DFT results

At the r²SCAN level, tetragonal Pt2MgAcLi (space group I-4m2) shows a ratio of absorption cross-section to particle volume for a small sphere suspended in water at wavelengths of 400 to 700 nm of 23 μm²/μm³ and a ratio of absorption cross-section to particle volume for a small sphere suspended in water at wavelengths of 700 to 1350 nm of 6.5 μm²/μm³.
At the r²SCAN level, monoclinic NaAs (space group P2_1/c) shows a volume of 23.4 Å³/atom.
At the r2SCAN+rVV10 level, trigonal (CH3NH3)2KRuBr6 (space group P-3m1) shows a magnetization M of 0.04 Bohr magnetons per atom.
At the r²SCAN level, tetragonal PtIr3Ca2Ge4 (space group P-4m2) shows a volume of 18.1 Å³/atom.